| Crystal | Symmetry | Theory | Result |
|---|---|---|---|
| CaTiF6 | R-3 | r²SCAN | m<sub>h</sub> (∥ ab) 16 m_e; hole effective mass along c 16 m_e |
| Sr<sub>2</sub>RaPo<sub>3</sub> | P-3m1, #164 | r2SCAN+rVV10 | m<sub>h</sub> (∥ ab) 0.67 m_e; hole effective mass along c 0.56 m_e |
| Na<sub>6</sub>Fe<sub>2</sub>C<sub>4</sub>O<sub>16</sub>S | Fddd, #70 | r2SCAN+U | hole effective mass along c 17 m_e; b-axis hole effective mass 18 m_e |
| V<sub>4</sub>Ga<sub>3</sub>Cs<sub>3</sub>O<sub>16</sub> | P-1, #2 | r²SCAN | m<sub>h</sub>* (2° from b) 7.1 m_e; m<sub>h</sub> at 2° to the (100) plane normal 25 m_e |
| Fe<sub>2</sub>CaBr<sub>8</sub> | C2/m, #12 | r2SCAN+U+rVV10 | b-axis hole effective mass 2.0 m_e; hole mass m<sub>h</sub> at 3 degrees from [101] 11 m_e; hole effective mass m<sub>h</sub>* at 24° from [001] 12 m_e |
| FeZnSiO<sub>4</sub> | Cmcm, #63 | r2SCAN+U | m*<sub>h</sub>,a 5.1 m_e; hole effective mass along c 10 m_e |
| ErLaS<sub>3</sub> | P2<sub>1</sub>/m, #11 | r²SCAN | m<sub>h</sub> at 16° to the (100) plane normal 0.44 m_e; b-axis hole effective mass 1.1 m_e; hole effective mass m<sub>h</sub>* at 16° from [001] 1.6 m_e |
| Co<sub>4</sub>ZnO<sub>8</sub> | C2/m, #12 | r2SCAN+U | m<sub>h</sub> at 16° to the (100) plane normal 1.5 m_e; hole effective mass m<sub>h</sub>* at 16° from [001] 3.1 m_e; b-axis hole effective mass 4.5 m_e |